Within r2SCAN+rVV10, the potassium thallium oxide KTlO [R3m] is found to have a net magnetic moment of 0.0 μB/atom.
Within DFT (r2SCAN), the Zr-Pt-Cu compound Zr4PtCu [I422] is found to have a net magnetic moment of 0.0 μB/atom.